Computed values

| compound | space group | system | method | remark | result |
|---|---|---|---|---|---|
| mixed-valence perovskite CsAuCl$_{3}$ | - | Cl$_{\mathrm{i}}^{×}$ center, supercell of 30 atoms | PBE+D3 | - | calculated E$_{LUMO}$ − E$_{HOMO}$ 0.000 eV |
| alpha-iron(III) fluoride | - | Va$_{\mathrm{Fe}}^{×}$ center, supercell of 32 atoms | HSE03 | not the ground state; doubtful | calculated E$_{LUMO}$ − E$_{HOMO}$ 2.009 eV; M$_{tot}$ per cell 32 μB; largest local spin magnetic moment μ$_{spin}$ 4.402 μB |
| ordered Sn$_{0.25}$Si$_{0.75}$ | R3, rhombohedral | As$_{\mathrm{Sn}}$ center (site 3 of 3), 1-in-6 replacement | AM05 | - | calculated E$_{LUMO}$ − E$_{HOMO}$ 0.000 eV |
| In2Ga2P3Sb | Amm2 | Si substituting for P (site 1 of 2), 16.7% Si | r2SCAN+D3(BJ) | - | calculated E$_{LUMO}$ − E$_{HOMO}$ 0.000 eV |